Q: What does SCAN+rVV10 give for Mg at the In position (MgIn) in AgInZr6 [No. 200] (substituted fraction x = 1/4)?
A: The density of states within about 0.4 eV of the Fermi level is 0.959 states/eV per atom.

Task: estimate the HSE03 result for a neutral vacant Al site (VAl) in AlNiRu2Ti2 [No. 156] (supercell of 36 atoms).
Answer: density of states within about 0.4 eV of the Fermi level 0.536 states/eV per atom

Q: What does HSE06 give for a neutral Ge vacancy (next to 4 Ni, 1 Pd and 4 Rh) in RhPdNi2Ge2 [P4mm] (24-atom cell)?
A: The density of states within about 0.4 eV of the Fermi level is 0.454 states/eV per atom.

Q: What does PBEsol give for a neutral Ge-on-Pt antisite defect (GePt) in GaGePt [No. 216] (supercell of 24 atoms)?
A: The density of states within about 0.4 eV of the Fermi level is 0.322 states/eV per atom.

Task: estimate the PBEsol result for a neutral vacant Zr site (VZr) in In5IrZr [No. 123] (supercell of 28 atoms).
Answer: density of states within about 0.4 eV of the Fermi level 0.366 states/eV per atom

Q: What does r2SCAN+SOC give for AlCHf3 [No. 63]?
A: The density of states within about 0.4 eV of the Fermi level is 0.502 states/eV per atom.

Q: What does HSE06 give for a neutral Pd-on-Ge antisite defect (PdGe) (next to 2 Ge, 1 Mo and 5 Pd) in Ge3MoPd2 [No. 26] (supercell of 24 atoms)?
A: The density of states within about 0.4 eV of the Fermi level is 0.280 states/eV per atom.

Q: What does HSE12s give for AuCu7Sn8 [No. 164]?
A: The density of states within about 0.4 eV of the Fermi level is 0.280 states/eV per atom.

Task: estimate the PBEsol result for a neutral vacant Zr site (Va_{Zr}) in V4WZr [No. 216] (supercell of 24 atoms).
Answer: density of states within about 0.4 eV of the Fermi level 1.328 states/eV per atom

Task: estimate the r2SCAN+SOC result for a neutral vacant Zn site (VZn) in Sc2YZn [No. 123] (supercell of 32 atoms).
Answer: density of states within about 0.4 eV of the Fermi level 1.241 states/eV per atom

Task: estimate the PBEsol result for Ga2SrYZn2 [No. 12].
Answer: density of states within about 0.4 eV of the Fermi level 0.385 states/eV per atom

Q: What does r2SCAN give for CrGaMn2 [No. 225]?
A: The density of states within about 0.4 eV of the Fermi level is 1.380 states/eV per atom, the spin polarisation near the Fermi level is -22.90 % and the largest spin moment on one atom is 3.503 μB.

Task: estimate the HSE06 result for AgAl [No. 11].
Answer: density of states within about 0.4 eV of the Fermi level 0.197 states/eV per atom

Task: estimate the LDA result for PdAu4 [I4/m].
Answer: density of states within about 0.4 eV of the Fermi level 0.333 states/eV per atom

Task: estimate the optB86b-vdW result for AlC3Hf2Ta [No. 160].
Answer: density of states within about 0.4 eV of the Fermi level 0.362 states/eV per atom

Q: What does BEEF-vdW give for ordered InTe0.4Se0.2S0.4 [No. 12]?
A: The density of states within about 0.4 eV of the Fermi level is 0.411 states/eV per atom.